First-principles data

At the HSE06 level, tetragonal Cs₂RhBr₂Cl₄ (space group I4/mmm, tetragonal) shows a calculated E_g^dir of 0.85 eV. At the HSE06 level, monoclinic C₁₃H₁₄O₂ (space group P2₁, monoclinic) shows a calculated E_g^dir of 3.73 eV and a calculated SOC-corrected band gap of 3.73 eV. According to HSE06, LiAgPa2O6 (space group R3) has a calculated E_g^dir of 4.54 eV, a calculated SOC-corrected band gap of 4.06 eV and a calculated minimum direct band gap with spin-orbit coupling of 4.35 eV. According to HSE06, orthorhombic RhF₄ (space group Fdd2, orthorhombic) has a calculated E_g^dir of 2.08 eV. At the r2SCAN level, triclinic Lu₂Ge₂O₇ (space group P1̄, triclinic) shows a calculated E_g^dir of 4.38 eV. At the HSE06 level, trigonal K₃HgZn₂F₉ (space group P3̄m1, trigonal) shows a calculated E_g^dir of 4.59 eV, a calculated SOC-corrected band gap of 4.16 eV and a calculated minimum direct band gap with spin-orbit coupling of 4.52 eV. According to r2SCAN+rVV10, tetragonal AgCu₂NbSe₄ (space group P4̄2m, tetragonal) has a calculated E_g^dir of 1.92 eV. At the r2SCAN level, RbGd2CuSeS3 (space group Cmcm) shows a calculated E_g^dir of 1.16 eV. According to r2SCAN, monoclinic KLi₂Pu₂O₇ (space group C2/m, monoclinic) has a calculated E_g^dir of 0.62 eV. At the HSE06 level, K2Mn3O7 (space group P-1) shows a calculated E_g^dir of 3.43 eV. At the HSE06 level, cubic Cs₂NiCdH₆ (space group Fm3̄m, cubic) shows a calculated E_g^dir of 2.36 eV and a calculated SOC-corrected band gap of 2.30 eV. At the HSE06 level, Cs3RhCl6 (space group C2/m) shows a calculated E_g^dir of 3.62 eV and a calculated SOC-corrected band gap of 3.56 eV. According to HSE06, monoclinic Ba₂InTaS₆ (space group P2₁/c, monoclinic) has a calculated E_g^dir of 1.86 eV, a calculated SOC-corrected band gap of 1.61 eV and a calculated minimum direct band gap with spin-orbit coupling of 1.80 eV. At the HSE06 level, monoclinic Li₂ThCl₈ (space group C2/m, monoclinic) shows a calculated E_g^dir of 4.13 eV, a calculated SOC-corrected band gap of 3.99 eV and a calculated minimum direct band gap with spin-orbit coupling of 4.12 eV. According to r2SCAN+rVV10, SrAgBiCl6 (space group P-31c) has a calculated E_g^dir of 3.39 eV and a calculated SOC-corrected band gap of 2.48 eV. At the HSE06 level, trigonal Rb₂NaIrBr₆ (space group P3̄m1, trigonal) shows a calculated E_g^dir of 3.10 eV, a calculated SOC-corrected band gap of 2.90 eV and a calculated minimum direct band gap with spin-orbit coupling of 2.90 eV.